{"formula": "Li4GaGe", "sg": "Amm2, orthorhombic", "xc": "r2SCAN", "density ρ [g/cm³]": 3.15, "E_compound − E_competing phases [meV/atom]": 21, "atomisation energy per atom [eV per atom]": 2.53, "N(E_F) [per eV per atom]": 0.12}
{"formula": "Sr2Mg(AsO4)2", "sg": "P2_1/c, monoclinic", "xc": "r2SCAN", "density ρ [g/cm³]": 4.23, "E_compound − E_competing phases [meV/atom]": 13, "atomisation energy per atom [eV per atom]": 5.01}